Calculated properties

formula & system & theory & remark & isotropic hyperfine coupling constant of ¹⁷⁷Hf [MHz] & ¹⁷⁷Hf anisotropic hyperfine parameter b (A∥ = a + 2b) [MHz] \\
\hline
baddeleyite-type hafnia & Al_Hf-W_Hf, charge -1, spin 1, about C1 symmetry, nucleus: Hf with 7 O at 2.02 to 2.32 Å, 3.35 Å from the atom with the most spin & DFT-HSE06 & hardly checked against measurements for such a metal; the isotropic part lacks core polarization & 5.85 & -0.18 \\